DFT results

At the r2SCAN meta-GGA level, Fe$_2$Rh$_5$Ir$_5$ (P$\bar{1}$) shows a states at Fermi level with spin-orbit coupling of 0.92 per eV per atom and a cohesive energy with spin-orbit coupling of 5.70 eV/atom.